r2SCAN ΔSCF on r2SCAN+rVV10 geometries predicts that a surface Zn atom (bonded to H and 3 O; 0.3 Å above the adsorbate-free surface's top heavy atom) beside reacted GeH4 (split into GeH3 (on O) and H (on Zn)) on ZnO(10-10) (wurtzite, clean surface) (θ = 0.75 nm⁻²) (remark: its lab check passed, but had no case like this; its calibration, in a metal, may not carry over; other products may be lower) has a core-level Zn 2p3/2 binding energy (from the vacuum level of the adsorbate-free surface, calibrated to one measured line) of 1026.51 eV.